Simulation summary

gaseous SnMe3(NHtBu), name: (tert-butylamido)trimethyltin by binary-encounter-Bethe (BEB) theory on G0W0 levels//ωB97X-D3(BJ) (remark: not checked against measurements) => total electron-impact ionization cross section at 10 eV 0.309 Å², total electron-impact ionization cross section at 12 eV 1.30 Å², total electron-impact ionization cross section at 15 eV 4.22 Å², total electron-impact ionization cross section at 20 eV 11.0 Å², total electron-impact ionization cross section at 30 eV 20.4 Å², total electron-impact ionization cross section at 50 eV 27.5 Å²
gaseous TiClBr, name: bromochlorotitanium by binary-encounter-Bethe (BEB) theory on G0W0 levels//ωB97X-D3(BJ) (remark: not checked against measurements) => total electron-impact ionization cross section at 10 eV 0.0895 Å², total electron-impact ionization cross section at 12 eV 0.589 Å², total electron-impact ionization cross section at 15 eV 2.73 Å², total electron-impact ionization cross section at 20 eV 5.70 Å², total electron-impact ionization cross section at 30 eV 9.16 Å², total electron-impact ionization cross section at 50 eV 11.5 Å²
gaseous GaBr3(NCMe), name: (acetonitrile)tribromogallium by binary-encounter-Bethe (BEB) theory on G0W0 levels//ωB97X-D3(BJ) (remark: not checked against measurements) => total electron-impact ionization cross section at 10 eV 0.0111 Å², total electron-impact ionization cross section at 12 eV 1.73 Å², total electron-impact ionization cross section at 15 eV 5.22 Å², total electron-impact ionization cross section at 20 eV 10.4 Å², total electron-impact ionization cross section at 30 eV 17.0 Å², total electron-impact ionization cross section at 50 eV 21.7 Å²
gaseous Sn(SH)3, name: tris(sulfanyl)tin by binary-encounter-Bethe (BEB) theory on G0W0 levels//ωB97X-D3(BJ) (remark: not checked against measurements) => total electron-impact ionization cross section at 10 eV 0.296 Å², total electron-impact ionization cross section at 12 eV 1.76 Å², total electron-impact ionization cross section at 15 eV 4.62 Å², total electron-impact ionization cross section at 20 eV 9.06 Å², total electron-impact ionization cross section at 30 eV 14.3 Å², total electron-impact ionization cross section at 50 eV 17.3 Å²
gaseous ReOF2, name: difluorooxorhenium by binary-encounter-Bethe (BEB) theory on G0W0 levels//ωB97X-D3(BJ) (remark: not checked against measurements) => total electron-impact ionization cross section at 10 eV 0.0649 Å², total electron-impact ionization cross section at 12 eV 0.413 Å², total electron-impact ionization cross section at 15 eV 0.926 Å², total electron-impact ionization cross section at 20 eV 2.46 Å², total electron-impact ionization cross section at 30 eV 5.04 Å², total electron-impact ionization cross section at 50 eV 7.49 Å²
gaseous SbCl2I, name: dichloroiodoantimony by binary-encounter-Bethe (BEB) theory on G0W0 levels//ωB97X-D3(BJ) (remark: not checked against measurements) => total electron-impact ionization cross section at 10 eV 0.00657 Å², total electron-impact ionization cross section at 12 eV 1.02 Å², total electron-impact ionization cross section at 15 eV 3.89 Å², total electron-impact ionization cross section at 20 eV 8.21 Å², total electron-impact ionization cross section at 30 eV 13.4 Å², total electron-impact ionization cross section at 50 eV 16.6 Å²
gaseous RuBr(CO)3, name: bromotricarbonylruthenium by binary-encounter-Bethe (BEB) theory on Hartree-Fock orbitals with an ωB97M-V threshold (remark: not checked against measurements) => total electron-impact ionization cross section at 10 eV 0.230 Å², total electron-impact ionization cross section at 12 eV 1.04 Å²
gaseous GaCl2, name: gallium dichloride by binary-encounter-Bethe (BEB) theory on G0W0 levels//ωB97X-D3(BJ) (remark: not checked against measurements) => total electron-impact ionization cross section at 10 eV 0.0529 Å², total electron-impact ionization cross section at 12 eV 0.246 Å², total electron-impact ionization cross section at 15 eV 1.68 Å², total electron-impact ionization cross section at 20 eV 4.17 Å², total electron-impact ionization cross section at 30 eV 7.17 Å², total electron-impact ionization cross section at 50 eV 9.41 Å²
gaseous SiCpF, name: (cyclopentadienyl)fluorosilicon by binary-encounter-Bethe (BEB) theory on G0W0 levels//ωB97X-D3(BJ) (remark: not checked against measurements) => total electron-impact ionization cross section at 10 eV 0.270 Å², total electron-impact ionization cross section at 12 eV 1.26 Å², total electron-impact ionization cross section at 15 eV 2.85 Å², total electron-impact ionization cross section at 20 eV 6.17 Å², total electron-impact ionization cross section at 30 eV 11.1 Å², total electron-impact ionization cross section at 50 eV 15.2 Å²
gaseous SiEtCl2, name: dichloro(ethyl)silicon by binary-encounter-Bethe (BEB) theory on G0W0 levels//ωB97X-D3(BJ) (remark: not checked against measurements) => total electron-impact ionization cross section at 10 eV 0.161 Å², total electron-impact ionization cross section at 12 eV 0.461 Å², total electron-impact ionization cross section at 15 eV 2.28 Å², total electron-impact ionization cross section at 20 eV 6.18 Å², total electron-impact ionization cross section at 30 eV 11.5 Å², total electron-impact ionization cross section at 50 eV 15.4 Å²
gaseous IrHF, name: fluorohydridoiridium by binary-encounter-Bethe (BEB) theory on G0W0 levels//ωB97X-D3(BJ) (remark: not checked against measurements; a ground state's spin is unsure) => total electron-impact ionization cross section at 10 eV 0.0842 Å², total electron-impact ionization cross section at 12 eV 0.685 Å², total electron-impact ionization cross section at 15 eV 1.74 Å², total electron-impact ionization cross section at 20 eV 3.68 Å², total electron-impact ionization cross section at 30 eV 6.12 Å², total electron-impact ionization cross section at 50 eV 8.05 Å²
gaseous GeMe3(NHtBu), name: (tert-butylamino)trimethylgermane by binary-encounter-Bethe (BEB) theory on G0W0 levels//ωB97X-D3(BJ) (remark: not checked against measurements) => total electron-impact ionization cross section at 10 eV 0.270 Å², total electron-impact ionization cross section at 12 eV 1.04 Å², total electron-impact ionization cross section at 15 eV 3.79 Å², total electron-impact ionization cross section at 20 eV 10.4 Å², total electron-impact ionization cross section at 30 eV 19.6 Å², total electron-impact ionization cross section at 50 eV 26.7 Å²
gaseous GaMe2(dmp), name: (3-dimethylaminopropyl)dimethylgallium by binary-encounter-Bethe (BEB) theory on G0W0 levels//ωB97X-D3(BJ) (remark: not checked against measurements) => total electron-impact ionization cross section at 10 eV 0.408 Å², total electron-impact ionization cross section at 12 eV 1.30 Å², total electron-impact ionization cross section at 15 eV 4.08 Å², total electron-impact ionization cross section at 20 eV 10.0 Å², total electron-impact ionization cross section at 30 eV 18.7 Å², total electron-impact ionization cross section at 50 eV 25.5 Å²
gaseous MoCl5(hmds), name: (bis(trimethylsilyl)amido)pentachloromolybdenum by binary-encounter-Bethe (BEB) theory on Hartree-Fock orbitals with an ωB97M-V threshold (remark: not checked against measurements) => total electron-impact ionization cross section at 10 eV 0.101 Å², total electron-impact ionization cross section at 12 eV 0.866 Å², total electron-impact ionization cross section at 15 eV 4.63 Å², total electron-impact ionization cross section at 20 eV 14.8 Å², total electron-impact ionization cross section at 30 eV 29.2 Å², total electron-impact ionization cross section at 50 eV 41.1 Å²
gaseous WH3, name: tungsten trihydride by binary-encounter-Bethe (BEB) theory on G0W0 levels//ωB97X-D3(BJ) (remark: not checked against measurements) => total electron-impact ionization cross section at 10 eV 0.309 Å², total electron-impact ionization cross section at 12 eV 0.932 Å², total electron-impact ionization cross section at 15 eV 2.48 Å², total electron-impact ionization cross section at 20 eV 4.55 Å², total electron-impact ionization cross section at 30 eV 6.74 Å², total electron-impact ionization cross section at 50 eV 7.91 Å²
gaseous BCl(NEt2), name: chloro(diethylamido)boron by binary-encounter-Bethe (BEB) theory on G0W0 levels//ωB97X-D3(BJ) (remark: not checked against measurements) => total electron-impact ionization cross section at 10 eV 0.275 Å², total electron-impact ionization cross section at 12 eV 0.763 Å², total electron-impact ionization cross section at 15 eV 2.55 Å², total electron-impact ionization cross section at 20 eV 6.87 Å², total electron-impact ionization cross section at 30 eV 13.2 Å², total electron-impact ionization cross section at 50 eV 18.2 Å²
gaseous Fe(C2Me2)(CO)3, name: (2-butyne)tricarbonyliron by binary-encounter-Bethe (BEB) theory on G0W0 levels//ωB97X-D3(BJ) (remark: not checked against measurements) => total electron-impact ionization cross section at 10 eV 0.433 Å², total electron-impact ionization cross section at 12 eV 1.31 Å², total electron-impact ionization cross section at 15 eV 2.63 Å², total electron-impact ionization cross section at 20 eV 6.98 Å², total electron-impact ionization cross section at 30 eV 14.1 Å², total electron-impact ionization cross section at 50 eV 20.7 Å²
gaseous EtC≡CEt, name: 3-hexyne by binary-encounter-Bethe (BEB) theory on G0W0 levels//ωB97X-D3(BJ) (remark: not checked against measurements) => total electron-impact ionization cross section at 10 eV 0.105 Å², total electron-impact ionization cross section at 12 eV 0.694 Å², total electron-impact ionization cross section at 15 eV 2.16 Å², total electron-impact ionization cross section at 20 eV 5.77 Å², total electron-impact ionization cross section at 30 eV 11.1 Å², total electron-impact ionization cross section at 50 eV 15.3 Å²
gaseous Ru(O2CH), name: (formato)ruthenium by binary-encounter-Bethe (BEB) theory on G0W0 levels//ωB97X-D3(BJ) (remark: not checked against measurements) => total electron-impact ionization cross section at 10 eV 0.418 Å², total electron-impact ionization cross section at 12 eV 1.34 Å², total electron-impact ionization cross section at 15 eV 2.96 Å², total electron-impact ionization cross section at 20 eV 5.52 Å², total electron-impact ionization cross section at 30 eV 8.93 Å², total electron-impact ionization cross section at 50 eV 11.8 Å²
gaseous triaz, name: the neutral radical of the 1,3-diisopropyltriazenido ligand by binary-encounter-Bethe (BEB) theory on G0W0 levels//ωB97X-D3(BJ) (remark: not checked against measurements) => total electron-impact ionization cross section at 10 eV 0.202 Å², total electron-impact ionization cross section at 12 eV 0.734 Å², total electron-impact ionization cross section at 15 eV 2.66 Å², total electron-impact ionization cross section at 20 eV 7.67 Å², total electron-impact ionization cross section at 30 eV 15.2 Å², total electron-impact ionization cross section at 50 eV 21.7 Å²
gaseous VPhCl3, name: trichloro(phenyl)vanadium by binary-encounter-Bethe (BEB) theory on Hartree-Fock orbitals with an ωB97M-V threshold (remark: not checked against measurements) => total electron-impact ionization cross section at 10 eV 0.0535 Å², total electron-impact ionization cross section at 12 eV 0.565 Å², total electron-impact ionization cross section at 15 eV 2.76 Å², total electron-impact ionization cross section at 20 eV 7.99 Å², total electron-impact ionization cross section at 30 eV 15.5 Å², total electron-impact ionization cross section at 50 eV 21.9 Å²
gaseous SiCpH, name: (cyclopentadienyl)hydridosilicon by binary-encounter-Bethe (BEB) theory on G0W0 levels//ωB97X-D3(BJ) (remark: not checked against measurements) => total electron-impact ionization cross section at 10 eV 0.657 Å², total electron-impact ionization cross section at 12 eV 1.91 Å², total electron-impact ionization cross section at 15 eV 3.95 Å², total electron-impact ionization cross section at 20 eV 7.57 Å², total electron-impact ionization cross section at 30 eV 12.5 Å², total electron-impact ionization cross section at 50 eV 16.0 Å²
gaseous Hf(vinyl)(NMe2)3, name: tris(dimethylamido)(vinyl)hafnium by binary-encounter-Bethe (BEB) theory on G0W0 levels//ωB97X-D3(BJ) (remark: not checked against measurements) => total electron-impact ionization cross section at 10 eV 1.13 Å², total electron-impact ionization cross section at 12 eV 3.06 Å², total electron-impact ionization cross section at 15 eV 6.83 Å², total electron-impact ionization cross section at 20 eV 15.0 Å², total electron-impact ionization cross section at 30 eV 26.5 Å², total electron-impact ionization cross section at 50 eV 35.5 Å²
gaseous Ga(allyl)Me2, name: (allyl)dimethylgallium by binary-encounter-Bethe (BEB) theory on G0W0 levels//ωB97X-D3(BJ) (remark: not checked against measurements) => total electron-impact ionization cross section at 10 eV 0.282 Å², total electron-impact ionization cross section at 12 eV 1.03 Å², total electron-impact ionization cross section at 15 eV 2.88 Å², total electron-impact ionization cross section at 20 eV 7.01 Å², total electron-impact ionization cross section at 30 eV 12.7 Å², total electron-impact ionization cross section at 50 eV 17.2 Å²
gaseous SbH(iPr)2, name: hydridodiisopropylantimony by binary-encounter-Bethe (BEB) theory on Hartree-Fock orbitals with an ωB97M-V threshold (remark: not checked against measurements) => total electron-impact ionization cross section at 10 eV 0.552 Å², total electron-impact ionization cross section at 12 eV 1.50 Å², total electron-impact ionization cross section at 15 eV 3.52 Å², total electron-impact ionization cross section at 20 eV 8.31 Å², total electron-impact ionization cross section at 30 eV 15.2 Å², total electron-impact ionization cross section at 50 eV 20.4 Å²
gaseous AlMe2I, name: iododimethylaluminium by binary-encounter-Bethe (BEB) theory on G0W0 levels//ωB97X-D3(BJ) (remark: not checked against measurements) => total electron-impact ionization cross section at 10 eV 0.0954 Å², total electron-impact ionization cross section at 12 eV 1.28 Å², total electron-impact ionization cross section at 15 eV 3.52 Å², total electron-impact ionization cross section at 20 eV 7.40 Å², total electron-impact ionization cross section at 30 eV 12.1 Å², total electron-impact ionization cross section at 50 eV 15.1 Å²
gaseous Et2S, name: diethyl sulfide by binary-encounter-Bethe (BEB) theory on G0W0 levels//ωB97X-D3(BJ) (remark: not checked against measurements) => total electron-impact ionization cross section at 10 eV 0.329 Å², total electron-impact ionization cross section at 12 eV 0.920 Å², total electron-impact ionization cross section at 15 eV 2.59 Å², total electron-impact ionization cross section at 20 eV 6.31 Å², total electron-impact ionization cross section at 30 eV 11.6 Å², total electron-impact ionization cross section at 50 eV 15.6 Å²
gaseous Ir(NO), name: nitrosyliridium by binary-encounter-Bethe (BEB) theory on G0W0 levels//ωB97X-D3(BJ) (remark: not checked against measurements) => total electron-impact ionization cross section at 10 eV 0.850 Å², total electron-impact ionization cross section at 12 eV 2.04 Å², total electron-impact ionization cross section at 15 eV 3.68 Å², total electron-impact ionization cross section at 20 eV 5.85 Å², total electron-impact ionization cross section at 30 eV 8.71 Å², total electron-impact ionization cross section at 50 eV 10.9 Å²
gaseous MgCl(NHMe), name: chloro(methylamido)magnesium by binary-encounter-Bethe (BEB) theory on G0W0 levels//ωB97X-D3(BJ) (remark: not checked against measurements) => total electron-impact ionization cross section at 10 eV 0.244 Å², total electron-impact ionization cross section at 12 eV 0.736 Å², total electron-impact ionization cross section at 15 eV 2.42 Å², total electron-impact ionization cross section at 20 eV 5.35 Å², total electron-impact ionization cross section at 30 eV 9.10 Å², total electron-impact ionization cross section at 50 eV 11.8 Å²
gaseous ScH(NMe2)2, name: bis(dimethylamido)hydridoscandium by binary-encounter-Bethe (BEB) theory on G0W0 levels//ωB97X-D3(BJ) (remark: not checked against measurements) => total electron-impact ionization cross section at 10 eV 0.744 Å², total electron-impact ionization cross section at 12 eV 2.04 Å², total electron-impact ionization cross section at 15 eV 4.38 Å², total electron-impact ionization cross section at 20 eV 9.30 Å², total electron-impact ionization cross section at 30 eV 16.0 Å², total electron-impact ionization cross section at 50 eV 21.3 Å²
gaseous CrOBr, name: bromooxochromium by binary-encounter-Bethe (BEB) theory on Hartree-Fock orbitals with an ωB97M-V threshold (remark: not checked against measurements; its ionization threshold is unsure) => total electron-impact ionization cross section at 10 eV 0.0290 Å², total electron-impact ionization cross section at 12 eV 0.419 Å²
gaseous SnH2(AsH3), name: (arsine)dihydridotin by binary-encounter-Bethe (BEB) theory on G0W0 levels//ωB97X-D3(BJ) (remark: not checked against measurements) => total electron-impact ionization cross section at 10 eV 0.795 Å², total electron-impact ionization cross section at 12 eV 2.03 Å², total electron-impact ionization cross section at 15 eV 3.95 Å², total electron-impact ionization cross section at 20 eV 6.98 Å², total electron-impact ionization cross section at 30 eV 10.2 Å², total electron-impact ionization cross section at 50 eV 11.6 Å²